Nd10In3Te3 (space group P-62m)
functional: r2SCAN+rVV10
bulk elastic modulus: 57 GPa

ZnPbBiSb (space group R3m, No. 160)
functional: r2SCAN+rVV10
bulk elastic modulus: 41 GPa

CeMnGe (space group P4/nmm, No. 129)
functional: r2SCAN
bulk elastic modulus: 63 GPa

half-Heusler LiGaSn (space group F-43m)
functional: r2SCAN+rVV10
bulk elastic modulus: 50 GPa

BaIn2P2 (space group P21/m)
functional: r2SCAN+rVV10
bulk elastic modulus: 47 GPa

La$_3$Ga$_8$ (space group Immm, No. 71)
functional: r2SCAN
bulk elastic modulus: 73 GPa

In$_4$Sb$_2$S$_9$ (space group P2$_1$/m, No. 11)
functional: r2SCAN+rVV10
bulk elastic modulus: 33 GPa

eta2-CuAl
functional: r2SCAN+rVV10
bulk elastic modulus: 130 GPa

TiTaN$_2$ (space group P4/mmm, No. 123)
functional: r2SCAN+rVV10
bulk elastic modulus: 333 GPa

Ba$_3$Pb$_2$O$_7$ (space group I4/mmm, No. 139)
functional: r2SCAN
bulk elastic modulus: 105 GPa

TmMgGa (space group P$\bar{6}$2m, No. 189)
functional: r2SCAN
bulk elastic modulus: 68 GPa

CdBeGe$_2$N$_4$ (space group I$\bar{4}$, No. 82)
functional: r2SCAN
bulk elastic modulus: 179 GPa